Calculated properties

With GGA-PBEsol, we obtain for CaFeIrP2 [I-4m2] a formation enthalpy of -0.90 eV/atom. With r²SCAN, we obtain for Ba6Zn2HgIn3 [Immm] a formation enthalpy of -0.42 eV/atom. With PET-OMAD-S (machine-learned potential), we obtain for Ba3 I2 Si1 [Fddd, #70] a formation enthalpy of -1.19 eV/atom. Calculations on Ra2 Sn1 [Fm-3m, #225] with HSE yield a formation enthalpy of -0.51 eV/atom. With MACE-MPA-0 (machine-learned potential), we obtain for Mo10 Nb1 Ta2 Ti3 [Amm2, #38] a formation enthalpy of -0.12 eV/atom. Calculations on In2 Mg1 Sr2 [P4/mbm, #127] with PET-OMat-S (machine-learned potential) yield a formation enthalpy of -0.31 eV/atom. With r²SCAN, we obtain for Ca3ZnCd3 [Imm2] a formation enthalpy of -0.32 eV/atom. Calculations on Br6 Cd1 In1 Tl1 [P312, #149] with r²SCAN yield a formation enthalpy of -1.14 eV/atom. With HSE, we obtain for Ta4GaGeC2 [P-6m2] (remark: doubtful: it includes the strain energy of another functional's geometry) a formation enthalpy of -0.61 eV/atom. Calculations on In2 La3 Zn1 [P-3m1, #164] with HSE (remark: doubtful: it includes the strain energy of another functional's geometry) yield a formation enthalpy of -0.54 eV/atom. With PET-OMAD-S (machine-learned potential), we obtain for Sn2Se3 (tin sesquiselenide) [Pnma, #62] a formation enthalpy of -0.38 eV/atom. With LDA, we obtain for Ni2Si (dinickel silicide) [Fm-3m, #225] (remark: doubtful: it includes the strain energy of another functional's geometry) a formation enthalpy of -0.38 eV/atom. As measured, Ni2Si (anti-PbCl2 type, low-temperature form, Pnma) has a formation enthalpy of -132 kJ/mol (298 K).